First-principles data

ordered In₀.₂₅Al₀.₂₅Ga₀.₅Sb₀.₂₅As₀.₇₅ (Pmm2, #25) by HSE06 hybrid DFT => enthalpy of mixing ΔH_mix from the Pmm2 end members InAl₃SbAs₃ and InGa₃SbAs₃ 8.922 meV/atom